Simulation summary

When MgB4 (Pnma, No. 62) is calculated with G0W0@r2SCAN, the computed least direct gap by G0W0, before the exciton is 1.22 eV.
When farringtonite-type Co3(PO4)2 is calculated with Boltzmann equation in r2SCAN+U (remark: without scattering by spins), the ratio of the lattice thermal conductivity in r2SCAN+U at 300 K in the best direction to that in the worst is 1.73, the lattice thermal conductivity in r2SCAN+U at 300 K in the worst direction is 2.86 W/(m K) and the mean lattice thermal conductivity at 300 K by the Boltzmann equation in r2SCAN+U is 3.79 W/(m K).